DFT results

| Formula | Symmetry | Functional | Electron phonon coupling lambda | Three lowest branches share of lambda [%] | Superconducting temperature [K] | Superconducting temperature anisotropic [K] | Superconducting temperature by McMillan's formula [K] | Superconducting temperature by Allen and Dynes formula [K] |
|---|---|---|---|---|---|---|---|---|
| Ir₂B₃ (iridium boride) | P6₃/mmc | PBEsol + spin-orbit coupling | 0.66 | 49 | 3.0 | 3.0 | 3.4 | 3.5 |